{"formula": "tetragonal Ti₃Pt₄Sb₄", "sg": "I4̄2m", "case": "electrons", "xc": "HSE06 + SOC", "highest power factor over relaxation time (with a coefficient of at least 100 microvolt per K, 300 K) [×10¹⁰ W/(m K² s)]": 10}
{"formula": "Sb2O(SO4)(TeO3)", "sg": "P-1", "case": "holes", "xc": "HSE06 + SOC", "highest power factor over relaxation time (with a coefficient of at least 100 microvolt per K, 300 K) [×10¹⁰ W/(m K² s)]": 9.0}
{"formula": "rhombohedral BiSb₃Te₆", "sg": "R3̄m", "case": "electrons", "xc": "r2SCAN + SOC", "remark": "The undoped crystal's own electrons and holes change the coefficient by 10 μV/K or more up to 10¹⁸ per cm³ at 300 K, up to 10¹⁹ at 600 K and up to 10²⁰ at 900 K, and the second set's often at heavier doping and lower temperature too. Those values, of which some even have their sign reversed, hang on the gap, and on giving electrons and holes the same relaxation time. r2SCAN usually makes a gap too narrow. HSE06 gives these bands a gap of 0.14 eV", "highest power factor over relaxation time (with a coefficient of at least 100 microvolt per K, 900 K) [×10¹⁰ W/(m K² s)]": 18}
{"formula": "trigonal Bi₄GeTe₆S", "sg": "P3̄m1", "case": "holes", "xc": "HSE06 + SOC", "highest power factor over relaxation time (with a coefficient of at least 100 microvolt per K, 300 K) [×10¹⁰ W/(m K² s)]": 6.8}
{"formula": "tetragonal Hg₂GeSiAs₄", "sg": "I4̄", "case": "electrons", "xc": "HSE06 + SOC", "highest power factor over relaxation time (with a coefficient of at least 100 microvolt per K, 600 K) [×10¹⁰ W/(m K² s)]": 1.4, "highest power factor over relaxation time (with a coefficient of at least 100 microvolt per K, 900 K) [×10¹⁰ W/(m K² s)]": 2.7}
{"formula": "SrGeOSe2", "sg": "P212121", "case": "electrons", "xc": "HSE06 + SOC", "highest power factor over relaxation time (300 K) [×10¹⁰ W/(m K² s)]": 4.7, "highest power factor over relaxation time (600 K) [×10¹⁰ W/(m K² s)]": 10, "highest power factor over relaxation time (900 K) [×10¹⁰ W/(m K² s)]": 15}
{"formula": "orthorhombic Na₃LiP₂O₇", "sg": "C222₁", "case": "holes", "xc": "r2SCAN + SOC", "remark": "The holes are so heavy that they may hop rather than move in bands, which the calculation assumes", "highest power factor over relaxation time (300 K) [×10¹⁰ W/(m K² s)]": 6.9}
{"formula": "full-Heusler Fe₂TiSi", "case": "holes", "xc": "HSE06 + SOC", "highest power factor over relaxation time (300 K) [×10¹⁰ W/(m K² s)]": 9.6, "highest power factor over relaxation time (600 K) [×10¹⁰ W/(m K² s)]": 27, "highest power factor over relaxation time (900 K) [×10¹⁰ W/(m K² s)]": 47}
{"formula": "tetragonal palladium oxide", "case": "electrons", "xc": "HSE06 + SOC", "highest power factor over relaxation time (300 K) [×10¹⁰ W/(m K² s)]": 5.7, "highest power factor over relaxation time (600 K) [×10¹⁰ W/(m K² s)]": 15, "highest power factor over relaxation time (900 K) [×10¹⁰ W/(m K² s)]": 29}
{"formula": "hexagonal Ca₂Mg₂CuP₃", "sg": "P6₃/mmc", "case": "electrons", "xc": "r2SCAN + SOC", "remark": "The undoped crystal's own electrons and holes change the coefficient by 10 μV/K or more up to 10¹⁹ per cm³ at 900 K, and the second set's often at heavier doping and lower temperature too. Those values hang on the gap, and on giving electrons and holes the same relaxation time. r2SCAN usually makes a gap too narrow. HSE06 gives these bands a gap of 1.15 eV", "highest power factor over relaxation time (with a coefficient of at least 100 microvolt per K, 600 K) [×10¹⁰ W/(m K² s)]": 32}
{"formula": "Ge3As2Se6", "sg": "R-3m", "case": "electrons", "xc": "r2SCAN + SOC", "remark": "The undoped crystal's own electrons and holes change the coefficient by 10 μV/K or more up to 10¹⁹ per cm³ at 600 K and up to 10²⁰ at 900 K, and the second set's often at heavier doping and lower temperature too. Those values, of which some even have their sign reversed, hang on the gap, and on giving electrons and holes the same relaxation time. r2SCAN usually makes a gap too narrow. HSE06 gives these bands a gap of 0.54 eV", "highest power factor over relaxation time (300 K) [×10¹⁰ W/(m K² s)]": 14, "highest power factor over relaxation time (600 K) [×10¹⁰ W/(m K² s)]": 45, "highest power factor over relaxation time (900 K) [×10¹⁰ W/(m K² s)]": 75}
{"formula": "MgAlO(PO4)", "sg": "P21/c", "case": "holes", "xc": "r2SCAN + SOC", "remark": "The holes are so heavy that they may hop rather than move in bands, which the calculation assumes", "highest power factor over relaxation time (600 K) [×10¹⁰ W/(m K² s)]": 16}